First-principles data

single extra Rh atom in B- and P-containing silicate glass (BPSG) with 3 B and 2 P per 14 Si, q = +1, average of the lowest-energy sites of the cells
functional: DFT (r2SCAN)
remark: this method missed its lab check; the glass is a bond-switching model
d_min(Rh–X), X = any neighbouring atom: 2.21 Å